r2SCAN gives TmMn₂Ge (Cmcm, #63) (remark: 4f levels left out) a computed bandgap energy of 0.0 eV.
PBE gives LaCo4Cu (P-6m2) a computed bandgap energy of 0.0 eV.